With r2SCAN, we obtain for orthorhombic NbNi5 intermetallic [Cmmm] a theoretical density of 9.290 g/cm^3, a mean nearest-neighbour distance of 2.493 Å, a unit cell dimension a of 3.599 Å, a lattice constant b of 10.60 Å, a lattice constant c of 3.621 Å and an average distance from the Nb site to its 12 nearest neighbors of 2.547 Å.